{"formula": "the aqueous cleavage of the Si-O bond of Si-OH at a corner of the cube Si8O12, whose other corners bear H (a cluster model of SiO2) by HF", "case": "3 further explicit waters, etchant at 1 mol/L, associative path", "xc": "ωB97M-V/SMD//B3LYP-D4", "remark": "this method missed its lab check; in ωB97M-V/SMD it lies below a neighboring minimum, so is no barrier from that side", "Gibbs energy of the third transition state relative to the separated reactants (Si-O breaks, 25 °C) [kJ/mol]": 42.7}
{"formula": "aqueous-phase scission of the vanadium–oxygen bond in VO(OH)2-OVO(OH)2 (a molecular model for V2O5) by the HF2⁻ ion", "case": "3 added explicit waters, c(etchant) = 1 mol/L, via initial addition of the new group to the metal", "xc": "LC-ωPBE-D3(BJ)/SMD//B3LYP-D4", "remark": "this method missed its lab check; in ωB97M-V/SMD it lies below a neighboring minimum, so is no barrier from that side; includes the metal's uptake of water; the metal may hold too few waters; forms with a further bridge, which can be much lower, were left out", "Gibbs energy of the third transition state relative to the separated reactants (H transfer, 25 °C) [kJ/mol]": 6.8}
{"formula": "acidic Si–O hydrolysis (cluster: SiF3-OSiH3, model for: SiO2, etchant: aq. H3O⁺)", "case": "2 added explicit waters, c(etchant) = 1 mol/L, along the associative path", "xc": "LC-ωPBE-D3(BJ)/SMD//B3LYP-D4", "remark": "this method missed its lab check; in ωB97M-V/SMD it lies below a neighboring minimum, so is no barrier from that side; probably too high, as the hydronium must stay beside the bond", "Gibbs energy of the third transition state relative to the separated reactants (Si-O breaks, 25 °C) [kJ/mol]": 67.0}
{"formula": "splitting of the Mo–N bond of MoO2(OH)-NHMoO2OH (a molecular model of the oxidised surface of molybdenum nitride) on reaction with H3PO4 in water", "case": "3 added explicit waters, c(etchant) = 1 mol/L, via initial addition of the new group to the metal", "xc": "r2SCAN-D4/SMD//B3LYP-D4", "remark": "this method missed its lab check; no saddle was found, so a constrained structure stands in for it; includes the metal's uptake of water; the metal may hold too few waters; forms with a further bridge, which can be much lower, were left out", "Gibbs energy of the third transition state relative to the separated reactants (Mo-N breaks, 25 °C) [kJ/mol]": -29.6}
{"formula": "In-As bond breaking by HCl(aq) in InAs modeled as an In(OH)2(H2O)-AsH2 cluster", "case": "3 extra explicit H2O, [preassociated etchant] = 1 M, via initial coordination of the entering group to the metal", "xc": "PBE0-D3(BJ)/SMD//B3LYP-D4", "remark": "this method missed its lab check; in ωB97M-V/SMD it lies below a neighboring minimum, so is no barrier from that side; includes the metal's uptake of water; the metal may hold too few waters", "Gibbs energy of the third transition state relative to the separated reactants (In-As breaks, 25 °C) [kJ/mol]": -10.0}
{"formula": "aqueous cleavage of the Si-P bond of SiH2(OH)-PH2 (a cluster model of phosphorus-doped silicon) by F⁻ with NH4⁺", "case": "associative mechanism, 3 additional explicit waters, preformed etchant complex at 1 mol/L", "xc": "r2SCAN-D4/SMD//B3LYP-D4", "remark": "this method missed its lab check; in ωB97M-V/SMD it lies below a neighboring minimum, so is no barrier from that side", "Gibbs energy of the third transition state relative to the separated reactants (H transfer, 25 °C) [kJ/mol]": 17.2}
{"formula": "Si-N bond breaking by H2O (NH3-assisted, aqueous, Si3N4 cluster model Si(NHSiH3)(NH2)2-NH2)", "case": "3 added explicit waters, c(etchant) = 1 mol/L, along the associative path", "xc": "ωB97M-V/C-PCM//B3LYP-D4", "remark": "this method missed its lab check", "Gibbs energy of the third transition state relative to the separated reactants (Si-N breaks, 25 °C) [kJ/mol]": 10.3, "Gibbs energy of the product complex relative to the separated reactants (25 °C) [kJ/mol]": -21.6}
{"formula": "the aqueous oxidation of the Si-Si bond of SiF3-SiF3 (a cluster model of silicon) by peracetic acid", "case": "3 further explicit waters, etchant at 1 mol/L, multistep oxidation", "xc": "r2SCAN-D4/SMD//B3LYP-D4", "remark": "this method missed its lab check; in ωB97M-V/SMD it lies below a neighboring minimum, so is no barrier from that side", "Gibbs energy of the third transition state relative to the separated reactants (H transfer, 25 °C) [kJ/mol]": -12.9}
{"formula": "aqueous-phase reaction of HF with Si(OH)3-SiF3 (Si cluster model) that breaks the Si-Si bond", "case": "3 added explicit waters, c(etchant) = 1 mol/L, along the associative path", "xc": "PBE0-D3(BJ)/SMD//B3LYP-D4", "remark": "this method missed its lab check; in ωB97M-V/SMD it lies below a neighboring minimum, so is no barrier from that side", "Gibbs energy of the third transition state relative to the separated reactants (H transfer, 25 °C) [kJ/mol]": 2.0}
{"formula": "the aqueous cleavage of the Si-O bond of SiF3-OSi(OH)F2 (a cluster model of SiO2) by water (helped by H3PO4)", "case": "3 further explicit waters, etchant at 1 mol/L, associative path", "xc": "LC-ωPBE-D3(BJ)/SMD//B3LYP-D4", "remark": "this method missed its lab check; in ωB97M-V/SMD it lies below a neighboring minimum, so is no barrier from that side", "Gibbs energy of the third transition state relative to the separated reactants (H transfer, 25 °C) [kJ/mol]": 26.8}
{"formula": "Si-Ge bond breaking by HF(aq) in SiGe modeled as a Si(GeH3)(OH)2-GeH3 cluster", "case": "2 added explicit waters, c(etchant) = 1 mol/L, along the associative path", "xc": "r2SCAN-D4/SMD//B3LYP-D4", "remark": "this method missed its lab check; in ωB97M-V/SMD it lies below a neighboring minimum, so is no barrier from that side", "Gibbs energy of the third transition state relative to the separated reactants (2 H transfers, 25 °C) [kJ/mol]": 30.2}
{"formula": "Si–C bond scission in Si(OH)3-CH3, a molecular model of low-k organosilicate glass, via acidic hydrolysis with H3O⁺ in water", "case": "reactants plus 4 explicit H2O, etchant conc. 1 M, dissociative mechanism", "xc": "r2SCAN-D4/SMD//B3LYP-D4", "remark": "this method missed its lab check; no saddle was found, so a constrained structure stands in for it; probably too high, as the hydronium must stay beside the bond", "Gibbs energy of the third transition state relative to the separated reactants (Si-O forms and 2 H transfers, 25 °C) [kJ/mol]": 132.2}
{"formula": "Ga-As bond breaking by HF(aq) in GaAs modeled as a Ga(OH)2(H2O)-AsH2 cluster", "case": "1 further explicit water, 1 mol/L etchant, metal-first pathway (the new group binds the metal first)", "xc": "DLPNO-CCSD(T)/CBS//B3LYP-D4 plus ωB97M-V/SMD solvation", "remark": "this method missed its lab check; in ωB97M-V/SMD it lies below a neighboring minimum, so is no barrier from that side; includes the metal's uptake of water; the metal may hold too few waters", "Gibbs energy of the third transition state relative to the separated reactants (Ga-As breaks, 25 °C) [kJ/mol]": 2.2}